Relaxed structures from a DFT study of the aqueous cleavage of the Ti-N bond of Ti(OOH)(OH)2-NHTi(OH)3 (a cluster model of titanium nitride in peroxide) by H3PO4; 3 further explicit waters

They can include metastable forms and fragments. Learned potentials proposed many of the starting structures.

An intermediate (16 H, 1 N, 14 O, 1 P and 2 Ti atoms, singlet), relaxed in B3LYP-D4 in a continuum of water:
34
pbc="F F F"
O 0.611 -2.14 -0.393
O 1.527 -2.055 -1.518
Ti 1.523 -0.312 -0.838
O 2.958 0.604 -1.405
O 2.776 -0.967 0.794
N 0.17 0.268 -2.289
Ti -1.887 0.277 -1.671
O -2.862 0.282 -2.996
O -1.676 -1.632 -1.247
O -2.862 0.741 -0.082
O -1.414 1.533 1.835
P -0.023 0.81 1.89
O -0.243 -0.641 2.468
O 0.92 1.554 2.774
O 0.46 0.671 0.423
O 3.523 1.079 2.264
O -2.159 -2.06 1.421
O -1.402 2.437 -1.616
H -0.357 -2.049 -0.804
H 3.909 0.618 -1.22
H 2.348 -1.594 1.398
H -2.047 1.225 1.074
H -2.086 2.971 -1.181
H -2.071 -2.273 -1.856
H -3.764 1.091 -0.122
H -1.204 2.889 -2.452
H 3.134 -0.223 1.372
H 0.275 -0.335 -3.111
H 3.984 0.853 3.086
H 0.433 1.209 -2.597
H -2.018 -3.005 1.582
H -2.094 -1.95 0.44
H 2.598 1.321 2.535
H -0.978 -1.199 2.04

An intermediate (16 H, 1 N, 14 O, 1 P and 2 Ti atoms, singlet), relaxed in B3LYP-D4 in a continuum of water:
34
pbc="F F F"
O 0.705 -3.434 -0.539
O 1.606 -2.391 -0.849
Ti 1.567 -0.615 -0.4
O 3.074 -0.108 -1.276
O 2.782 -0.831 1.396
N 0.137 -0.143 -1.833
Ti -1.855 -0.494 -1.186
O -2.796 -0.138 -2.481
O -1.571 -2.37 -1.225
O -1.714 1.464 -0.298
O -0.495 1.159 2.161
P -0.444 -0.357 2.244
O -1.737 -1.033 2.618
O 0.739 -0.797 3.264
O 0.098 -0.916 0.896
O -3.193 -0.742 0.45
O 0.104 3.21 -1.39
O 1.408 1.438 0.277
H -0.201 -3.044 -0.784
H 3.654 0.662 -1.18
H 2.277 -0.808 2.238
H -1.166 2.133 -0.775
H 1.105 2.107 -0.38
H -1.997 -2.9 -1.916
H -1.377 1.476 0.635
H 0.763 1.51 1.031
H 3.527 -0.217 1.496
H 0.303 -0.737 -2.651
H -3.813 -0.009 0.593
H 0.254 0.818 -2.163
H 0.241 3.248 -2.35
H 0.052 4.135 -1.1
H -2.733 -0.899 1.337
H 0.698 -0.378 4.14

The products' complex (16 H, 1 N, 14 O, 1 P and 2 Ti atoms, singlet), relaxed in B3LYP-D4 in a continuum of water:
34
pbc="F F F"
O -0.102 -3.006 1.888
O -1.506 -2.901 2.202
Ti -1.054 -2.033 0.609
O -1.442 -3.358 -0.656
O -3.152 -1.481 0.824
N -0.574 2.535 -2.18
Ti 1.383 1.9 -1.432
O 2.311 2.663 -2.556
O 1.011 2.974 0.127
O 0.872 0.111 -1.984
O -0.68 -0.215 1.445
P 0.468 0.346 2.281
O 0.199 0.024 3.821
O 0.394 1.906 2.322
O 1.817 -0.166 1.839
O 2.932 1.018 -0.243
O 0.958 -1.832 -0.144
O -1.485 -0.718 -1.128
H 1.022 -1.182 -0.898
H -0.758 2.207 -3.133
H -3.617 -1.221 0.012
H -1.326 2.166 -1.591
H 0.107 -0.926 4.013
H 1.426 3.844 0.226
H 1.048 -0.152 -2.9
H -1.453 -4.277 -0.347
H 0.652 2.375 1.425
H -0.675 3.553 -2.186
H 3.475 0.354 -0.697
H 2.573 0.571 0.581
H 1.477 -1.399 0.576
H -3.721 -2.133 1.265
H -0.656 -0.338 -1.54
H -1.926 -1.208 -1.84

The products' complex (16 H, 1 N, 14 O, 1 P and 2 Ti atoms, singlet), relaxed in B3LYP-D4 in a continuum of water:
34
pbc="F F F"
O -0.416 -4.012 0.892
O -1.835 -3.758 1.044
Ti -0.881 -2.246 0.517
O -1.054 -1.925 -1.279
O -2.845 -1.354 0.74
N -0.767 1.417 -2.226
Ti 1.325 1.188 -1.724
O 2.075 1.97 -2.945
O 0.77 2.622 -0.294
O 1.256 -0.659 -2.146
O -0.485 -1.007 1.931
P 0.421 0.202 2.308
O 0.363 0.297 3.909
O -0.177 1.504 1.822
O 1.847 -0.077 1.867
O 2.849 0.89 -0.314
O 1.257 -2.087 0.145
O -2.399 1.212 0.308
H 1.42 -1.643 -0.727
H -1.378 1.269 -1.407
H -2.788 -0.368 0.568
H -0.962 2.362 -2.566
H 0.767 -0.462 4.364
H 1.461 3.258 -0.05
H 1.648 -0.991 -2.969
H -0.309 -1.504 -1.764
H 0.416 2.226 0.574
H -1.067 0.767 -2.957
H 3.559 0.287 -0.588
H 2.499 0.546 0.575
H 1.657 -1.473 0.81
H -3.513 -1.702 0.129
H -1.639 1.379 0.923
H -3.073 1.872 0.529

The products' complex (16 H, 1 N, 14 O, 1 P and 2 Ti atoms, singlet), relaxed in B3LYP-D4 in a continuum of water:
34
pbc="F F F"
O -0.564 0.919 -4.278
O 0.289 2.051 -3.985
Ti -0.042 1.012 -2.496
O 1.378 -0.157 -2.081
O 1.031 -2.459 -0.354
N 1.636 -1.945 2.608
Ti 0.052 -1.835 1.055
O 1.161 0.009 0.689
O 1.174 2.55 -1.557
O -0.544 -3.412 1.762
O -2.282 1.122 1.002
P -1.47 2.132 0.223
O -2.235 3.543 0.199
O -0.088 2.422 0.771
O -1.347 1.696 -1.279
O -1.241 -0.745 -2.383
O -1.476 -1.306 0.134
O -0.808 -0.499 2.579
H -1.369 0.207 2.156
H 2.28 0.133 -2.292
H 0.723 0.881 0.866
H 1.256 -1.843 -1.085
H -3.172 3.485 -0.054
H 0.896 2.618 -0.6
H -0.229 -0.042 3.209
H -0.916 -1.499 -2.899
H 2.27 -2.724 2.409
H 1.275 -2.097 3.554
H -0.096 -4.034 2.355
H 2.207 -1.096 2.632
H -1.964 -0.485 0.392
H 2.133 2.406 -1.566
H -1.333 -1.058 -1.426
H 1.417 0.047 -0.26

The reactants' complex (16 H, 1 N, 14 O, 1 P and 2 Ti atoms, singlet), relaxed in B3LYP-D4 in a continuum of water:
34
pbc="F F F"
O 0.833 -1.845 1.095
O 2.043 -1.807 0.326
Ti 0.646 -1.59 -0.92
O -0.24 -0.941 -2.779
O 0.388 -3.322 -1.398
N -1.348 -1.223 -0.393
Ti -2.111 0.755 -0.072
O -3.755 0.728 -0.245
O -1.506 2.466 0.687
O -1.972 0.201 1.996
O 0.595 0.131 2.573
P 1.314 1.471 2.401
O 2.25 1.743 3.668
O 0.252 2.626 2.467
O 2.2 1.553 1.192
O -1.409 1.167 -1.837
O 1.12 0.473 -0.898
O 2.413 -1.595 -2.245
H -1.937 1.72 -2.431
H 0.381 -0.737 -3.496
H -0.294 -3.645 -2.008
H -1.919 -1.614 -1.149
H -1.358 3.173 0.043
H 1.555 0.904 -0.092
H -1.025 0.142 2.32
H 0.795 -0.963 1.689
H 1.798 1.678 4.527
H -0.493 2.569 1.724
H 0.476 1.1 -1.282
H -0.763 -0.093 -2.601
H -1.559 -1.796 0.427
H -2.423 -0.607 2.285
H 2.333 -2.11 -3.064
H 2.718 -0.711 -2.511

The reactants' complex (16 H, 1 N, 14 O, 1 P and 2 Ti atoms, singlet), relaxed in B3LYP-D4 in a continuum of water:
34
pbc="F F F"
O 0.244 -1.888 1.365
O 1.564 -2.094 0.832
Ti 0.498 -1.63 -0.671
O 0.153 -1.026 -2.764
O 0.218 -3.347 -1.286
N -1.579 -1.191 -0.581
Ti -1.992 0.865 -0.547
O -3.614 1.076 -0.72
O -1.16 2.694 0.093
O -2.068 0.549 1.576
O 0.256 0.23 2.756
P 1.138 1.447 2.519
O 1.996 1.62 3.856
O 0.395 2.712 2.186
O 2.224 1.109 1.421
O -1.328 1.099 -2.322
O 2.539 -1.787 -1.596
O 0.883 0.261 -0.562
H -1.958 1.348 -3.015
H -0.434 -0.211 -2.773
H -0.223 -3.65 -2.093
H -2.021 -1.606 -1.406
H -0.723 3.221 -0.594
H 3.183 -1.185 -1.187
H -2.619 1.182 2.061
H 0.301 -1.011 1.921
H 2.514 2.441 3.902
H -0.554 2.708 0.906
H 2.927 -2.673 -1.515
H -0.281 -1.684 -3.329
H -2.002 -1.659 0.223
H -1.215 0.454 2.092
H 1.762 0.767 0.567
H 0.976 0.86 -1.316
